Within r²SCAN, Mg3Rh3Ge (space group R-3m) is found to have a modulus of elasticity in shear of 69 GPa and a Young's modulus of 175 GPa. Within r²SCAN, CuAlTeS (space group I212121) is found to have a modulus of elasticity in shear of 30.6 GPa and a Young's modulus of 79.8 GPa. Al₃InN₄ (space group Cm) was studied in r²SCAN, where its modulus of elasticity in shear equals 103 GPa and its Young's modulus equals 261 GPa. BaCa₂H₁₄Ti₂ (space group I4/mmm) was studied in r²SCAN, where its modulus of elasticity in shear equals 41 GPa and its Young's modulus equals 99 GPa. Within r²SCAN, Ba₂IrSr (space group Immm) is found to have a modulus of elasticity in shear of 9 GPa and a Young's modulus of 23 GPa. La5Ag3 (space group I4/mcm) was studied in r²SCAN, where its modulus of elasticity in shear equals 7 GPa and its Young's modulus equals 21 GPa. AlAs₄Ca₃Na₃ (space group P6₃mc) was studied in r²SCAN, where its modulus of elasticity in shear equals 23 GPa and its Young's modulus equals 59 GPa. Within r2SCAN+rVV10, β-K₂Te₂ (space group P6₃/mmc) is found to have a modulus of elasticity in shear of 7 GPa and a Young's modulus of 19 GPa.